Ca₂RuO₄ (P2₁/c, monoclinic) | DFT (r2SCAN) | Wulff shape elongation 1.04 | degree of flatness of the equilibrium particle shape 1.165 | surface area fraction of the dominant form on the equilibrium crystal shape 30 % | area-weighted mean surface energy from the Wulff construction 1.14 J/m2 | E_form (5 nm NP) -2.260 eV per atom | ECS sphericity 0.91
Y3Ag3Ga8 (Immm) | DFT-PBEsol | ρ 7.44 g/cc | formation energy with respect to competing phases -7 meV/atom | N(EF) 0.21 per eV per atom
Cu₂CdSn₃S₈ (R3̄m, rhombohedral) | the study of doping limits (r²SCAN+rVV10, against HSE06's band edges) | n-type dopability limit below the conduction-band minimum (CBM) -0.21 eV | E_pin(p-type) − E_VBM 0.68 eV
LaY₃O₆(1 1 1) (Ia3̄, cubic) | the study of adsorption in HSE06 (starting from r²SCAN's structures) | HSE06 adsorption energy of OH 1.17 eV